DFT results

Ir1 Lu1 O6 Sr2 (P2_1/c), at 300 kelvin
functional: r2SCAN
cubic forces at classical thermal displacements percent of harmonic: 15
four phonon percent of heat carrying phonons scattering: 7
tunnelling percent of conductivity: 10

Co (Fm-3m), at 300 kelvin
functional: r2SCAN
cubic forces at classical thermal displacements percent of harmonic: 16
four phonon percent of heat carrying phonons scattering: 20
tunnelling percent of conductivity: 0.00

Cu1 O6 Ru1 Te1 (C2/c), at 600 kelvin
functional: r2SCAN
cubic forces at classical thermal displacements percent of harmonic: 21
four phonon percent of heat carrying phonons scattering: 19
tunnelling percent of conductivity: 19

Be1 P2 Si1 (I-42d), at 600 kelvin
functional: r2SCAN
cubic forces at classical thermal displacements percent of harmonic: 20
four phonon percent of heat carrying phonons scattering: 12
tunnelling percent of conductivity: 1

ScGaTeO6 (P-31c), at 300 K
functional: r2SCAN
cubic forces at classical thermal displacements percent of harmonic: 13
four phonon percent of heat carrying phonons scattering: 2
tunnelling percent of conductivity: 3

Cd1 Mg1 Te4 Zn2 (I-42m), at 300 kelvin
functional: r2SCAN+rVV10
cubic forces at classical thermal displacements percent of harmonic: 23
four phonon percent of heat carrying phonons scattering: 20
tunnelling percent of conductivity: 1

Ga4 Hg1 P4 Se1 (R3m), at 600 kelvin
functional: r2SCAN
cubic forces at classical thermal displacements percent of harmonic: 23
four phonon percent of heat carrying phonons scattering: 29
tunnelling percent of conductivity: 9

Hf1 La2 O5 (C2/c), at 300 kelvin
functional: r2SCAN
cubic forces at classical thermal displacements percent of harmonic: 14
four phonon percent of heat carrying phonons scattering: 9
tunnelling percent of conductivity: 19